Calculated properties

1. bare TiN(111), ending in Ti, recoil ejection of N from the surface, kick along the outward normal to the N atom, which has 6 N-Ti bonds to the surface and lies 1.14 Å below the highest atom, 0.93 nm² cell at 0 K, one trajectory after a recoil of 9.892 eV: r2SCAN molecular dynamics E_⊥(N) at t = 4.73 fs 8.45 eV, E_⊥(N) at t = 10.02 fs 6.82 eV, E_⊥(N) at t = 14.6 fs 7.51 eV, E_⊥(N) at t = 19.8 fs 7.87 eV, E_⊥(N) at t = 24.27 fs 6.38 eV, E_⊥(N) at t = 30.63 fs 3.85 eV
2. N/Cu(110) at a coverage of 8.4 atoms/nm², recoil ejection of N from the surface, single trajectory, topmost N bonded to 4 Cu atoms of the slab and given 6.308 eV of kinetic energy along the outward normal, 0.72 nm² supercell, T = 0 K: r2SCAN molecular dynamics E_⊥(N) at t = 5.92 fs 5.33 eV, E_⊥(N) at t = 12.81 fs 3.36 eV, E_⊥(N) at t = 20.25 fs 1.81 eV, E_⊥(N) at t = 32.56 fs 1.06 eV, E_⊥(N) at t = 47.75 fs 0.77 eV, E_⊥(N) at t = 64.55 fs 0.63 eV
3. bare θ-TaN(0001), ending in Ta, recoil ejection of N from the surface, PKA: N with 6 N–Ta bonds to the surface, depth from topmost atom: 1.47 Å, E_PKA = 11.13 eV, direction: outward normal, cell: 0.89 nm², temperature: 0 K, one trajectory: r2SCAN molecular dynamics E_⊥(N) at t = 4.48 fs 9.04 eV, E_⊥(N) at t = 9.9 fs 5.04 eV, E_⊥(N) at t = 15.7 fs 4.29 eV, E_⊥(N) at t = 21.99 fs 7.24 eV, E_⊥(N) at t = 26.33 fs 8.12 eV, E_⊥(N) at t = 31.66 fs 6.14 eV